amorphous HfO$_{2}$ with a surface OH density of 6.7 nm⁻², B atom (bonded to 3 H, and to O of the surface) of intact adsorbed BH3, at a coverage of 0.84/nm² | r²SCAN+rVV10 (remark: one small patch, and a learned potential made the glass) | shortest B–H bond length: 1.21 Å | maximum B–H bond length: 1.25 Å | r(B_ads–O_surf): 1.51 Å | height above the topmost non-hydrogen atom of the adsorbate-free surface: -2.1 Å